| Compound | System | Method | Remark | Result |
|---|---|---|---|---|
| free-standing (101) slab of tetragonal (P42/nmc) HfO<sub>2</sub> with 6 cation layers | Miller indices referred to a 3.6 × 3.6 × 5.2 Å cell, clean surfaces, 2 Al substituting for Hf and 1 O vacancy per 45 Å² cell, dopants in the central layers | LDA on r2SCAN+rVV10 geometries | not checked against measurements; the doped film is only metastable | solution energy (taking up corundum and giving off monoclinic HfO2) 1.155 eV per Al; magnitude of the change on doping in the vacuum-level step 0.10 eV |
| freestanding (001)-oriented ZrO<sub>2</sub> thin film 6 cation layers thick, cut from the ferroelectric orthorhombic Pca2_1 phase | polar c axis, 1×2 supercell, 2 OH⁻ adsorbed on the positive surface and as many H⁺ on the negative, 2 Al substituting for Zr and 1 O vacancy, all per 53 Å² cell, dopants in the central layers | LDA on r2SCAN+rVV10 geometries | not checked against measurements; the doped film is only metastable | solution energy (taking up corundum and giving off monoclinic ZrO2) 1.105 eV per Al |